Within DFT (LDA), orthorhombic IrGe (space group Pnma) is found to have an electronic density of states near the Fermi level (within about 0.4 eV) of 0.512 states/eV per atom.

Within DFT-r2SCAN, orthorhombic Ag₂Sb₂TeSe (space group Pmc2₁) (superlattice, 1/1 stacking) is found to have an electronic density of states near the Fermi level (within about 0.4 eV) of 0.094 states/eV per atom.

trigonal HfSeTe (space group P3̄m1) was studied in rev-vdW-DF2, where its electronic density of states near the Fermi level (within about 0.4 eV) equals 0.242 states/eV per atom.

Within MS-PBEl, triclinic Al₃Ga₃N₃P₂As (space group P1) (superlattice, 2/2 stacking) is found to have an electronic density of states near the Fermi level (within about 0.4 eV) of 0.027 states/eV per atom.

Within DFT-r2SCAN, orthorhombic PdAg₄ (space group Immm) is found to have an electronic density of states near the Fermi level (within about 0.4 eV) of 0.286 states/eV per atom.

Within SOGGA, tetragonal Zr₂Co (space group I4/mmm) is found to have an electronic density of states near the Fermi level (within about 0.4 eV) of 1.176 states/eV per atom, a spin polarization near EF of -10.31 % and a highest spin moment of any atom of 0.803 Bohr magnetons.

monoclinic YGaGe (space group P2/m) (superlattice, 1/1 stacking) was studied in DFT-r2SCAN, where its electronic density of states near the Fermi level (within about 0.4 eV) equals 0.331 states/eV per atom.

orthorhombic LaYMnRh₂ (space group Pmmn) (superlattice, 2/2 stacking) was studied in DFT-r2SCAN, where its electronic density of states near the Fermi level (within about 0.4 eV) equals 0.669 states/eV per atom, its spin polarization near EF equals -19.75 % and its highest spin moment of any atom equals 4.050 Bohr magnetons.

Within DFT-HSE06, monoclinic AgInSeS (space group Pm) (superlattice, 1/1 stacking) is found to have an electronic density of states near the Fermi level (within about 0.4 eV) of 0.094 states/eV per atom.

Lu2NiIrAl4 (space group Amm2) (1 + 1 superlattice) was studied in vdW-DF-C09, where its electronic density of states near the Fermi level (within about 0.4 eV) equals 0.495 states/eV per atom.

SrCaIr2O6 (space group C2/m) (2 + 2 superlattice) was studied in OFR2, where its electronic density of states near the Fermi level (within about 0.4 eV) equals 0.457 states/eV per atom, its spin polarization near EF equals -9.30 % and its highest spin moment of any atom equals 0.477 Bohr magnetons.

Within DFT-r2SCAN, orthorhombic Yb₂PdPtSb₂ (space group Pmn2₁) (superlattice, 2/2 stacking) is found to have an electronic density of states near the Fermi level (within about 0.4 eV) of 5.450 states/eV per atom, a GH of 36.84 GPa, a Young's modulus E in the Hill approximation of 97.10 GPa, a νH of 0.318, a longitudinal wave velocity of the polycrystalline aggregate of 3.637 km s⁻¹ and a polycrystalline transverse sound velocity of 1.880 km s⁻¹.

monoclinic HfZrFe₇ (space group Cm) (superlattice, 1/1 stacking) was studied in DFT-r2SCAN, where its electronic density of states near the Fermi level (within about 0.4 eV) equals 0.593 states/eV per atom, its spin polarization near EF equals -21.56 % and its highest spin moment of any atom equals 2.546 Bohr magnetons.

Within SCAN, trigonal YCu₃AsP (space group P3̄m1) (superlattice, 2/2 stacking) is found to have an electronic density of states near the Fermi level (within about 0.4 eV) of 0.098 states/eV per atom.

tetragonal Sc₂Ag₂Cu₂InGa (space group P4̄m2) (superlattice, 1/1 stacking) was studied in WC, where its electronic density of states near the Fermi level (within about 0.4 eV) equals 0.382 states/eV per atom.

Within DFT-r2SCAN, orthorhombic NbRuCoPt (space group Pmmm) is found to have an electronic density of states near the Fermi level (within about 0.4 eV) of 0.682 states/eV per atom.

monoclinic Zn₂InGaP₂O₂ (space group Pm) (superlattice, 1/1 stacking) was studied in DFT (LDA), where its electronic density of states near the Fermi level (within about 0.4 eV) equals 0.110 states/eV per atom.

rhombohedral MoSe₂F (space group R3̄m) was studied in SCAN+rVV10 (remark: doubtful: the cell's symmetry or starting geometry may have kept it from a lower structure), where its electronic density of states near the Fermi level (within about 0.4 eV) equals 0.508 states/eV per atom.

Within DFT-r2SCAN, trigonal Hf₆Ge₂N (space group P3̄1m) is found to have an electronic density of states near the Fermi level (within about 0.4 eV) of 0.650 states/eV per atom.

tetragonal TiNi₂SiGe (space group I4mm) (superlattice, 1/1 stacking) was studied in DFT-PBEsol, where its electronic density of states near the Fermi level (within about 0.4 eV) equals 0.714 states/eV per atom.

Fe2GaGe (space group Fm-3m) was studied in DFT (LDA), where its electronic density of states near the Fermi level (within about 0.4 eV) equals 1.015 states/eV per atom and its highest spin moment of any atom equals 0.018 Bohr magnetons.

tetragonal LiPdAu (space group P4̄m2) (superlattice, 2/2 stacking) was studied in DFT (LDA), where its electronic density of states near the Fermi level (within about 0.4 eV) equals 0.420 states/eV per atom.

Within DFT-r2SCAN, orthorhombic ZrTiTa₂V₄Ge₄ (space group Pmm2) (superlattice, 2/2 stacking) is found to have an electronic density of states near the Fermi level (within about 0.4 eV) of 0.468 states/eV per atom.

Within WC, tetragonal HgCu₂SbS₄ (space group I4̄2m) (remark: doubtful: the average over energy may be far from the value at the Fermi level itself, and can even change the other way) is found to have an electronic density of states near the Fermi level (within about 0.4 eV) of 0.322 states/eV per atom.

Within SOGGA, orthorhombic Zr₂CdC (space group Cmcm) is found to have an electronic density of states near the Fermi level (within about 0.4 eV) of 0.461 states/eV per atom.

Within DFT-PBEsol, orthorhombic MoCr₅AlGa (space group Pmm2) (superlattice, 1/1 stacking) is found to have an electronic density of states near the Fermi level (within about 0.4 eV) of 0.662 states/eV per atom.

Within DFT-PBEsol, orthorhombic HfBiSb (space group Pma2) (superlattice, 2/2 stacking) (remark: doubtful) is found to have an electronic density of states near the Fermi level (within about 0.4 eV) of 0.359 states/eV per atom.

tetragonal Ba₂Mg₄Au₂ZnCd (space group P4mm) (superlattice, 1/1 stacking) was studied in DFT (LDA), where its electronic density of states near the Fermi level (within about 0.4 eV) equals 0.640 states/eV per atom.

trigonal ZrNbC (space group P3m1) (superlattice, 3/3 stacking) was studied in DFT-r2SCAN, where its electronic density of states near the Fermi level (within about 0.4 eV) equals 0.691 states/eV per atom.

orthorhombic Ba₂Sr₂Hg₃Ga (space group Pmm2) (superlattice, 1/1 stacking) was studied in DFT-PBEsol, where its electronic density of states near the Fermi level (within about 0.4 eV) equals 0.825 states/eV per atom.

Within r2SCAN+D3(BJ), monoclinic HfTiTe₄ (space group P2/m) is found to have an electronic density of states near the Fermi level (within about 0.4 eV) of 0.381 states/eV per atom.

monoclinic Cu₃Ag₃Al₂ (space group P2₁/m) (superlattice, 2/2 stacking) was studied in DFT-PBEsol, where its electronic density of states near the Fermi level (within about 0.4 eV) equals 0.295 states/eV per atom.